Calculated properties

formula, space group, system, functional, result
Zn4SeS3F4, P1, -, HSE, theoretical E_gap 3.13 eV
Li4BaSb2, R-3m, -, r2SCAN+rVV10, V/N 24.5 Å³/atom
GaAl3As2PSb, Pm, (001) in-plane biaxial strain of -0.5%, r²SCAN, lowest optical phonon frequency at Γ (imaginary shown as negative) 58.50 cm⁻¹
CsLiHgTe2, I-4m2, -, GGA-PBEsol, θD from elastic constants 144.8 K